Computed values

GGA-PBEsol run on V7Cu intermetallic [I4/mmm, tetragonal] finished: mean density of states in a window of roughly ±0.2 eV centred on E_F = 1.186 states/eV per atom
GGA-PBEsol run on PtGe3S4 [Pmmm] finished: mean density of states in a window of roughly ±0.2 eV centred on E_F = 0.346 states/eV per atom
r²SCAN+D3(BJ) run on TiPtSe2Te2 [P3m1] finished: mean density of states in a window of roughly ±0.2 eV centred on E_F = 0.293 states/eV per atom
r2SCAN meta-GGA run on MnAg3 intermetallic [Pm-3m, cubic] (remark: not the ground state) finished: mean density of states in a window of roughly ±0.2 eV centred on E_F = 0.384 states/eV per atom, mean Fermi velocity ⟨v_F⟩ = 9.129 10⁵ m/s, spin polarization P close to the Fermi level = -30.83 %, Hill-averaged shear modulus G_H = 32.91 GPa, isotropic Young's modulus in the Voigt–Reuss–Hill (VRH) scheme = 89.00 GPa, c11 = 120.5 GPa